DFT results

Task: estimate the r2SCAN result for D8m Cr5Si3.
Answer: bulk modulus B0 139 GPa

Task: estimate the r2SCAN+U result for Rh2WO6 (P321).
Answer: bulk modulus B0 226 GPa

Q: What does r2SCAN give for Mn4Al3Si5 (P4mm)?
A: The bulk modulus B0 is 183 GPa.

Task: estimate the PBEsol result for NdNi2Si2 (I4/mmm).
Answer: bulk modulus B0 141 GPa

Task: estimate the r2SCAN result for GaAl3Te6 (Pm).
Answer: bulk modulus B0 26 GPa

Task: estimate the r2SCAN result for Ca2Cu3Zn8Al6 (Cmcm).
Answer: bulk modulus B0 89 GPa

Task: estimate the r2SCAN result for Ba2Au3Zn (Fmmm).
Answer: bulk modulus B0 47 GPa

Task: estimate the r2SCAN+rVV10 result for CaPb4Se5 (R-3m).
Answer: bulk modulus B0 54 GPa

Q: What does r2SCAN give for B2 NiGa?
A: The bulk modulus B0 is 178 GPa.

Task: estimate the PBEsol result for ZrMoC2 (R-3m).
Answer: bulk modulus B0 301 GPa

Q: What does r2SCAN give for Ca3YO4 (C2/m)?
A: The bulk modulus B0 is 127 GPa.

Q: What does r2SCAN give for GdBiCr2O6 (Pmn21)?
A: The bulk modulus B0 is 197 GPa.

Task: estimate the r2SCAN result for Na7BiMg2HgTeO12 (P2).
Answer: bulk modulus B0 88 GPa

Q: What does r2SCAN+U give for TiV2O4 (Fd-3m)?
A: The bulk modulus B0 is 181 GPa.

Q: What does r2SCAN give for CdAu2SnSe4 (C2/c)?
A: The bulk modulus B0 is 37 GPa.

Q: What does r2SCAN+rVV10 give for CdIn3AsSe4 (P3m1)?
A: The bulk modulus B0 is 37 GPa.

Q: What does r2SCAN+rVV10 give for P2S3 (diphosphorus trisulfide) (Pnn2)?
A: The bulk modulus B0 is 20 GPa.

Q: What does r2SCAN+rVV10 give for K2BaMo2O8 (R3m)?
A: The bulk modulus B0 is 52 GPa.

Q: What does r2SCAN give for CdAl4P4S (I-4)?
A: The bulk modulus B0 is 81 GPa.

Q: What does r2SCAN give for C14 Laves phase DyMg2 (P63/mmc)?
A: The bulk modulus B0 is 45 GPa.

Task: estimate the r2SCAN result for ZnCo2S4 (Fd-3m).
Answer: bulk modulus B0 117 GPa

Q: What does r2SCAN+rVV10 give for Cs2SnCl4 (I4/mmm)?
A: The bulk modulus B0 is 21 GPa.

Q: What does r2SCAN+rVV10 give for RhAsSe (Pmn21)?
A: The bulk modulus B0 is 144 GPa.

Task: estimate the r2SCAN result for A15 Mo3Pt.
Answer: bulk modulus B0 282 GPa